Computed values

SrRhNi (Imma, #74) was studied in DFT-PBEsol (remark: without LO-TO splitting), where its highest phonon wavenumber at q = 0 (without LO–TO splitting) equals 214 cm-1. β-TiCu3 (-3% uniaxial deformation along [010], cell otherwise fixed) was studied in DFT-PBEsol (remark: without LO-TO splitting), where its highest phonon wavenumber at q = 0 (without LO–TO splitting) equals 294 cm-1. Sr2SeI2 (P-3m1, #164) (in the unit cell of Sr2TeI2) was studied in r2SCAN+D3(BJ) (remark: without LO-TO splitting), where its highest phonon wavenumber at q = 0 (without LO–TO splitting) equals 153 cm-1. TiAu2 (I4/mmm, #139) (+2.4% biaxial (100) strain at constant perpendicular cell length) was studied in DFT (r2SCAN) (remark: without LO-TO splitting), where its highest phonon wavenumber at q = 0 (without LO–TO splitting) equals 191 cm-1.